rhombohedral CSi3 (space group R3, #146) by PET-OMat-S (machine-learned potential) => volume 14.9 Å³/atom
B2 MgLi, at 3 GPa by PET-OMAD-S (machine-learned potential) (remark: without LO-TO splitting) => highest zone-center phonon frequency 360 cm-1
cubic TiSiO4 (titanium orthosilicate) (space group F-43m, #216) by DFT (PBEsol) (remark: without LO-TO splitting) => highest zone-center phonon frequency 1071 cm-1
hexagonal WSiC2 (space group P63mc, #186), -3% biaxial strain in the (0001) plane, other dimensions held by DFT (PBE) => lowest optical phonon at the zone centre (negative if imaginary) 56.25 cm⁻¹
orthorhombic Pb2SbTaO6 (space group Amm2, #38) by HSE06@PBE => calculated band gap 1.35 eV
HP3-silicon disulfide, -0.75% biaxial strain in the (001) plane by PET-OMat-S (machine-learned potential) => energy relative to the unstrained cell 0.170 meV/atom, mean in-plane stress, positive in tension -0.156 GPa
zirconium titanium tin sulfide (ZrTiSn2S8), 2D form, +3% biaxial strain in its plane by DFT (PBEsol) => mean electron effective mass 1.25 m_e
rhombohedral Ge3Si (space group R-3m, #166) by DFT (PBE) (remark: without LO-TO splitting) => highest zone-center phonon frequency 450 cm-1
rhombohedral scandium indium oxide (ScIn3O6) (space group R3, #146) by PET-OMat-S (machine-learned potential) => lowest optical phonon at the zone centre (negative if imaginary) 123.7 cm⁻¹
cubic Mn-Fe-Co-Sn compound MnFeCoSn (space group F-43m, #216), -2.25% uniaxial strain along [110] by DFT (PBEsol) => density 9.489 g/cm³, mean distance to the nearest neighbour 2.521 Å, shortest distance from Mn to its first shell of neighbours 2.516 Å, longest distance from Mn to its first shell of neighbours 2.566 Å, mean transverse strain 0.777 %
tetragonal Si2Bi2O (space group I4/mmm, #139) by MACE-MPA-0 (machine-learned potential) => lowest optical phonon at the zone centre (negative if imaginary) 18.32 cm⁻¹
ZrPI (space group P3m1) by r2SCAN+rVV10 => mean electron effective mass 0.77 m_e
tetragonal potassium magnesium phosphide (KMgP) (space group P4/nmm, #129) by DFT (PBEsol) => bulk modulus 33 GPa
ScInN2 (space group C2/m), -0.75% biaxial strain in the (001) plane by DFT (PBEsol) => hole mass (harmonic mean over directions) 0.554 m_e, energy relative to the unstrained cell 1.582 meV/atom, mean in-plane stress, positive in tension -2.885 GPa
InGa4P2As3 (space group R3m) by DFT (PBEsol) => hole mass (harmonic mean over directions) 0.101 m_e
rock-salt LaS (space group Fm-3m) by DFT (PBE) => density of states within about 0.2 eV of the Fermi level 0.580 states/eV per atom, mean Fermi velocity 6.883 10⁵ m/s